{"compound": "(100) Pb2BaF5I surface", "space_group": "P4/nmm, no. 129", "system": "12.0 Å film", "method": "DFT-PBEsol", "ionization energy [eV]": 6.39}
{"compound": "(001) CoSeS surface", "space_group": "P2_13, no. 198", "system": "5.6 Å film", "method": "vdW-DF-cx", "ionization energy [eV]": 4.75}
{"compound": "(11-20) PdBaO3 surface", "space_group": "P6_3mc, no. 186", "system": "5.7 Å film", "method": "r2SCAN+rVV10", "ionization energy [eV]": 4.88}
{"compound": "(010) Bi2AgO3F surface", "space_group": "P2_1/m, no. 11", "system": "3.5 Å film", "method": "DFT (r2SCAN)", "ionization energy [eV]": 5.04}
{"compound": "ZnBeS2", "system": "(010) film, about 12 Å thick ({10-10} on the underlying hexagonal axes), with Se for the outermost S", "method": "DFT (r2SCAN)", "ionization energy [eV]": 5.84}
{"compound": "tellurium trioxide", "space_group": "C2/m, no. 12", "system": "sheet, 1 layer", "method": "r2SCAN+D3(BJ)", "ionization energy [eV]": 9.63}
{"compound": "InYI6", "space_group": "C2, no. 5", "system": "sheet, 3 layers", "method": "HISS", "ionization energy [eV]": 7.44}
{"compound": "Mg2SeI2", "space_group": "P-3m1", "system": "sheet, 1 layer", "method": "SCAN+rVV10", "ionization energy [eV]": 6.45}
{"compound": "(001) bismuth indate surface", "space_group": "Pnma, no. 62", "system": "11.2 Å film", "method": "DFT (LDA)", "ionization energy [eV]": 5.36}
{"compound": "NiS2", "system": "Pt substituting for Ni in a sheet, 1 in 8", "method": "hybrid DFT (HSE06)", "ionization energy [eV]": 6.30}
{"compound": "YAgS2", "space_group": "C2", "system": "(100) surface, 6.6 Å film", "method": "DFT (LDA)", "ionization energy [eV]": 5.86}
{"compound": "lakargiite (calcium zirconate)", "system": "(001) face, 11.1 Å film", "method": "hybrid DFT (HSE06)", "ionization energy [eV]": 6.87}